First-principles data

| Compound | Symmetry | Method | Incompressibility [GPa] | measured |
|---|---|---|---|---|
| orthorhombic Ga2BAs2Sb | Imm2 | DFT-PBEsol | 78 | - |
| orthorhombic Zn3SeTe2 | Imm2 | PET-OMAD-S+D3(BJ) (machine-learned potential) | 58 | - |
| rhombohedral Be2Zn3S2Te3 | R3m | PET-OMat-S (machine-learned potential) | 54 | - |
| tetragonal Mg2SnSiN4 | I-42m | PET-OMAD-S (machine-learned potential) | 151 | - |
| tetragonal ZrIrGa5 | P4/mmm | DFT-PBEsol | 124 | - |
| tetragonal Sc4IrAg3 | P4/mmm | PET-OMat-S (machine-learned potential) | 93 | - |
| rhombohedral Cd2Mg4S5Se | R3m | DFT-PBEsol | 57 | - |
| HfZrCo2As2 | P-4m2 | PBEsol+U | 175 | - |
| tetragonal ScPd6Sb | P4/mmm | PET-OMAD-S (machine-learned potential) | 160 | - |
| triclinic CdGaAlSSe3 | P1 | DFT-PBEsol | 37 | - |
| monoclinic Y2Cu3Al | Cm | MACE-MPA-0 (machine-learned potential) | 73 | - |
| Ga2Al2P3Sb | Cmm2 | PET-OMAD-S (machine-learned potential) | 71 | - |
| cubic Mo6GeSi | Pm-3 | DFT-PBEsol | 263 | - |
| LaNiZnGe2 | I-4m2 | DFT-PBEsol | 106 | - |
| monoclinic Rb3In2I5 | C2/m | DFT-PBEsol | 14 | - |
| orthorhombic MgGePN | I212121 | DFT-r2SCAN | 95 | - |
| La2Pd2Sn | Immm | PET-OMat-S (machine-learned potential) | 71 | - |
| hexagonal KHBr2 | P63/mmc | DFT-PBEsol | 10 | - |
| rhombohedral CdSnO3 | R3c | PET-OMat-S (machine-learned potential) | 145 | CdSnO3 (phase not stated): bulk modulus = 185 GPa |
| cubic LiTiRhPb | F-43m | BLYP | 100 | - |
| scheelite-type RbTcO4 | I41/a | DFT-PBEsol | 20 | - |
| CaCdZnO3 | P21/m | DFT-PBEsol | 141 | - |
| rhombohedral V2Mo3 | R-3m | DFT-HSE06 | 256 | - |
| Pb2AlTaO6 | Fm-3m | SevenNet-0+D3(BJ) (machine-learned potential) | 186 | - |